First-principles data

With HSE06, we obtain for KLiFeCl4 [P2_1] a max abs(m) in Fe atomic spheres of 3.57 μ_B.

Calculations on Rb2HfF6 (rubidium hexafluorohafnate(IV)) [P-3m1] with r2SCAN yield an elastic constant C11 of 50.9 GPa, an elastic constant C12 of 20.0 GPa, an elastic constant C13 of 18.3 GPa, an elastic constant C33 of 40.6 GPa, an elastic constant C44 of 15.7 GPa and an elastic constant C14 of -2.2 GPa.

Calculations on C18H14MnN8O4 [P-1] with HSE06 yield a calculated energy gap of 3.64 eV.

With r2SCAN, we obtain for Mg3Ge2 [P4_32_12] (remark: elastically unstable) a ρ of 3.69 g/cm3.